Computed values

formula; theory; remark; result
individual O2 molecule on an unsupported graphene monolayer containing a single-ring six-vacancy cluster with 6 O_C substitutions on its rim; r²SCAN+rVV10; "r2SCAN+rVV10 missed its lab check on the few such cases measured; only a gas that has settled in a well meets a barrier"; relative energy of the membrane-crossing TS (free gas + sheet = 0) -0.063 eV
free-standing monolayer h-BN with one H-functionalized pore (six-atom ring vacancy, one H at each of the 6 rim sites) and a single O2 molecule on the sheet; r²SCAN+rVV10; "r2SCAN+rVV10 missed its lab check on the few such cases measured; bonds of the sheet break open; the molecule pulls one of the sheet's atoms from its place; one such state, which may not be the lowest"; energy relative to the free gas (dissociated and chemisorbed) -6.78 eV
one He atom on free-standing graphene with a divacancy; HSE06-D3(BJ) on r²SCAN+rVV10 geometries; "r2SCAN+rVV10 missed its lab check on the few such cases measured; partly strain, at r2SCAN+rVV10's lattice constant"; "relative energy of the membrane-crossing TS (free gas + sheet = 0) 2.96 eV; activation energy for permeation from the physisorbed state 2.98 eV"